Crystal	Space group	System	Functional	Remark	Result
LiIn2S4	Fd-3m	-	r²SCAN	-	Fermi velocity (RMS average) 1.91 10⁵ m/s; a-axis plasma energy ħω_p 1.52 eV; Drude plasma frequency for E ∥ b 1.52 eV; ħω_p,c 1.52 eV
Li2NiSi	F-43m	compare: mixture	DFT-LDA	-	V0 (LDA) 10.77 Å3/atom; formation energy in the local density approximation -0.435 eV/atom
Ca4SbBr5	#141	-	r²SCAN+rVV10	-	static dielectric constant κ 8.9
LiGeB6	Cmce	-	r²SCAN with the gap of HSE06, with independent particles	-	highest principal refractive index n_max (λ → ∞) 2.79; E0 (Wemple-DiDomenico model) 6.3 eV
Bi2TeSe2	R3m	(11-20) surface	r²SCAN	-	γ_surf 0.40 J/m2
Ti2MoZn	#123	-	r²SCAN	-	ΔEf -0.22 eV/atom
CaThV2O8	#82	-	r²SCAN+U	-	V/N 12.6 Å3/atom
Ag3GeS4	#121	(001) slab	r²SCAN+rVV10	-	γ_surf 0.49 J/m2
MgCdAs4	#22	-	r²SCAN+rVV10	-	bulk modulus 46 GPa
LiMgTaO3	#8	-	r²SCAN+rVV10	-	V/N 9.5 Å3/atom
SrCd2Sb2	#62	(100) slab	r²SCAN+rVV10	may be polar	γ_surf 0.63 J/m2
HgSb2S4	#12	carriers: electrons	HSE06 with spin-orbit coupling where it matters	-	electron band mass 0.41 mₑ
Cu2AuTaTe4	Pma2	-	r²SCAN+rVV10	-	crystal density 7.81 g/cc; ΔE vs. competing phases -2 meV per atom; cohesion energy 4.07 eV/atom
TiNbVB6	#187	-	r²SCAN	-	G-modulus 240 GPa; Young modulus 552 GPa
Li2Rh2Ta2O9	#165	temperature: 300	Boltzmann equation in PET-MAD, on a structure that the potential relaxed and DFT didn't	-	average phonon thermal conductivity at 300 K from Boltzmann transport with an ML potential 3.67 W m⁻¹ K⁻¹; isotopically pure mean κL at 300 K (MLIP, BTE) 3.71 W m⁻¹ K⁻¹; MLIP-BTE average phonon linewidth normalized by frequency at 300 K 5.51 %; relative coherence contribution to the lattice thermal conductivity at 300 K (BTE, machine-learned potential) 16.33 %; proportion of heat-carrying phonon scattering due to 4-phonon interactions at 300 K (Peierls-Boltzmann equation, machine-learning force field) 7.4 %; Λ at κ_cum/κL = 0.5 (MLP-based phonon BTE, 300 K) 52.4 nm
La3Cu3BiSb3	#161	temperature: 900, carriers: holes, doping: 19	AMSET, without screening, in r²SCAN with spin-orbit coupling	-	AMSET hole drift mobility at T = 900 K 31 cm²/Vs; p-type Seebeck coefficient S (10¹⁹ cm⁻³, 900 K, AMSET) -63 uV/K; peak thermoelectric power factor (PF) for holes calculated with AMSET at 900 K 51.5 μW/(cm K²)